Calculated properties

Within PBE+D3(BJ), InGa3Te4 (space group P3m1) (-1% uniaxial strain along [1-100]) is found to have a mean transverse normal strain of 0.258 %.
Zr2N (space group #136) (ε_[001] = +3.6%, uniaxial) was studied in r²SCAN, where its mean transverse normal strain equals -0.809 %.
ZnHgSSe (space group #160) (ε_[11-20] = -1%, uniaxial) was studied in PBEsol, where its mean transverse normal strain equals 0.340 %.
BaAgAs (space group #194) (ε_[0001] = -0.75%, uniaxial) was studied in PBE, where its mean transverse normal strain equals 0.131 %.